First-principles data

crystal & symmetry & system & method & remark & defect formation energy [eV] \\
\hline
ScRh$_4$Ga$_3$ & Pmmm & neutral rhodium vacancy (next to 4 Ga and 4 Sc), 32-atom supercell, referenced to the pure elements & r2SCAN & - & 1.69 \\
SnSi$_5$C$_3$Ge$_3$ & Pmm2 & neutral carbon vacancy (site 3 of 3), 48-atom supercell, referenced to the pure elements & LDA & doubtful: it includes the strain energy of another functional's geometry & 0.64 \\
SrRhSn & P4/nmm & neutral Rh vacancy, 24-atom cell, from the pure elements & MACE-MPA-0 (machine-learned potential) & - & 0.82 \\
ordered Sn$_{0.375}$Ge$_{0.4375}$Si$_{0.1875}$ & Pm & neutral silicon self-interstitial, 32-atom supercell, referenced to the pure elements & MACE-MPA-0 (machine-learned potential) & - & 1.78 \\
SnGeSe4 & P-42c & neutral Sn-on-Ge antisite, 24-atom cell, from the pure elements & vdW-DF-C09 & doubtful: it includes the strain energy of another functional's geometry & -0.16 \\
PbSn$_2$S$_3$ & P-1 & neutral tin-on-lead antisite defect, 36-atom supercell, referenced to the pure elements & HSE06 & doubtful: it includes the strain energy of another functional's geometry & 0.12 \\
ScCuIn & P6$_3$/mmc & neutral copper vacancy, 36-atom supercell, referenced to the pure elements & MACE-MPA-0 (machine-learned potential) & - & 0.91 \\
NbCoNiAl & F-43m & neutral aluminum-on-nickel antisite defect, 32-atom supercell, referenced to the pure elements & TM & doubtful: it includes the strain energy of another functional's geometry & 0.69 \\
Y$_2$NiZn$_7$ & P-4m2 & neutral zinc vacancy (site 5 of 5), 30-atom supercell, referenced to the pure elements & PBEsol & - & 0.84 \\
CsKO & C2/m & neutral K interstitial, 36-atom cell, from the pure elements & HSE06 & doubtful: it includes the strain energy of another functional's geometry & 0.64 \\
La$_2$PdCu$_3$Ge$_4$ & P-4m2 & neutral palladium-on-copper antisite defect (5-fold site), 30-atom supercell, referenced to the pure elements & BEEF-vdW & doubtful: it includes the strain energy of another functional's geometry & -0.64 \\
BaCaGa$_2$Si$_2$ & P6$_3$/mmc & neutral gallium vacancy, 36-atom supercell, referenced to the pure elements & r2SCAN & - & 1.50 \\